monoclinic HfO2 (P2_1/c, monoclinic), C_O–V_O, first O site 4-coordinate by Hf, mean 2.20 Å, second O site 3-coordinate by Hf, mean 2.08 Å, spin-only moments 1 μB (charge +3) and 0 μB (charge +2), charge +3 in a higher-lying local minimum by HISS (remark: it has rearranged away from the named sites; one charge is never the lowest (negative U); this method missed its lab check) => E(3+/2+) - E_VBM 2.67 eV, E_CBM - E(3+/2+) 3.91 eV
ZnInGaO4 (R3m), Sr on Ga's site by HSE06 (remark: a charge may not be stable; the carriers may be the host's own; the host's gap may be too narrow; not checked against measurements) => E(1+/0) - E_VBM 0.54 eV, E_CBM - E(1+/0) 2.52 eV
α-quartz SiO2 (P3_221, trigonal), C_O–Sn_Si, lowest formation energy configuration for each q by DD-r²SCAN (remark: the spin is unsure; its two charges lie on unlike sites or axes; not checked against measurements) => E(0/1-) - E_VBM 5.82 eV, pressure coefficient of ε(0/-1) − EV 18 meV/GPa, pressure derivative of the (0/-1) level depth below the conduction-band minimum 111 meV/GPa
diamond cubic Si, In_Si–Pt_Si, lowest formation energy configuration for each q by DD-r²SCAN => E(1+/0) - E_VBM 0.41 eV, pressure coefficient of ε(+1/0) − EV 0 meV/GPa, pressure derivative of the (+1/0) level depth below the conduction-band minimum -17 meV/GPa